DFT results

- one In atom on free-standing monolayer 1T-HfSe2 with two Se vacancies, one in each face and as close as they can be: HSE06+rVV10 on r²SCAN+rVV10 geometries (remark: not checked against measurements; may not be converged; the empty opening is metastable) penetration barrier through the sheet from the landing site 0.72 eV
- Ge:In (Fd-3m, 3.12 at.% substitutional, N_In = 1.4×10²¹ cm⁻³), periodic array of neutral dopants, at the undoped r2SCAN lattice, no spin-orbit coupling, conduction band edge taken at L: TASK on r²SCAN geometries (remark: not checked against measurements; the band edge that is followed isn't the host's outermost in this method) calculated band gap of the pristine host 0.785 eV
- Zn on Hf's site near the interface of amorphous HfO2 on amorphous In3GaZn2O8, 5.8 Å into the amorphous HfO2 from interface 2, at a site bonded to 6 O: HSE06 (remark: one site in one model) integrated spin density in charge state 0 0.00 μB, d_min of the Zn atom (bond to O, q = 0) 1.947 Å, intrinsic atomic orbital charge, Zn atom, q = 0 1.53 e
- interstitial H in amorphous In-Ga oxide (In:Ga = 2:1), mean over 5 sites with 2 In around the site: HSE06 (remark: a learned potential made the glass; not checked against measurements; in r2SCAN it would probably ionise first at some sites; a larger cell would probably lower r2SCAN's barrier at most sites) lowest E_b, metal-bound H → OH, single hop, charge -1 1.24 eV